Calculated properties

## amorphous In-Ga mixed oxide with a molar In-to-Ga ratio of 1:2, O atom (bonded to 1 In and 2 Ga at 1.85 to 2.05 Å), quenched, defect-free, sample ID 4
LAK on r2SCAN geometries results
remark: such values missed their lab check; a learned potential made the glass
¹⁷O quadrupole coupling C_Q (eQV_zz/h): 4.85 MHz

## amorphous Ga-Zn mixed oxide with a molar Ga-to-Zn ratio of 2:1, O atom (bonded to 2 Ga and 1 Zn; 2.78 Å from the defect) at an O vacancy holding one H (charge +1; as H on metal; the missing O was bonded to 2 Ga and 1 Zn; nearest metals Ga at 1.8 Å, Zn at 2.1 Å, Ga at 2.7 Å, Ga at 3.6 Å and Ga at 3.6 Å)
HSE06 on r2SCAN geometries results
remark: such values missed their lab check; a learned potential made the glass
¹⁷O quadrupole coupling C_Q (eQV_zz/h): 5.71 MHz

## amorphous In-Ga mixed oxide with a molar In-to-Ga ratio of 2:1, O atom (bonded to 2 In and 1 Ga; to 3 In and 1 Ga without the defect; 4.00 Å from the defect) at interstitial H (charge -1; as a hydroxyl; nearest metals In at 2.6 Å, In at 2.6 Å, Ga at 2.8 Å, Ga at 2.9 Å and In at 2.9 Å)
LAK on r2SCAN geometries results
remark: such values missed their lab check; a learned potential made the glass; it may ionize in a larger cell; metals trap two of the electrons, and in HSE06 such forms are almost never as stable as charge +1; includes a lasting rearrangement of the glass
¹⁷O quadrupole coupling C_Q (eQV_zz/h): 4.69 MHz

## amorphous Ga-Zn oxide (Ga:Zn = 5:1), O atom (bonded to 2 Ga and 1 Zn; 2.92 Å from the defect) at interstitial H (charge -1; as a hydroxyl; nearest metals Zn at 2.5 Å, Ga at 2.5 Å, Ga at 2.5 Å, Ga at 2.6 Å and Ga at 2.8 Å)
HSE06 on r2SCAN geometries results
remark: such values missed their lab check; a learned potential made the glass; metals trap two of the electrons; includes a lasting rearrangement of the glass
¹⁷O quadrupole coupling C_Q (eQV_zz/h): 5.31 MHz